Computed values

## ScInB2N4 in I-42m, no. 121
r²SCAN results
electron band mass: 0.61 m_e

## IrAgK2Cl6 in P-3m1, no. 164
PBEsol results
electron band mass: 1.14 m_e

## Cd4BeSSe4 in Imm2, no. 44
r²SCAN results
electron band mass: 0.14 m_e

## Ca2Ba2As2O in I4/mmm, no. 139
r²SCAN results
electron band mass: 0.24 m_e

## Rb2Cu2OSe in Amm2
r²SCAN+D3(BJ) results
electron band mass: 0.46 m_e

## AlNbO4 in F-43m
r²SCAN results
electron band mass: 2.38 m_e

## Al3P2N in I-4m2, no. 119
LDA results
electron band mass: 0.25 m_e

## PbSi5C6 in Pmm2, no. 25
PBEsol results
remark: doubtful
electron band mass: 0.29 m_e

## AuKRbAs in Ama2, no. 40
PBEsol results
electron band mass: 0.32 m_e

## YInSc2N4 in R-3m, no. 166
MS1 results
electron band mass: 0.42 m_e

## CaSrCl2Br2 in P-1, no. 2
r²SCAN results
electron band mass: 0.38 m_e

## MnHfBr6 in R-3
HISS results
electron band mass: 0.87 m_e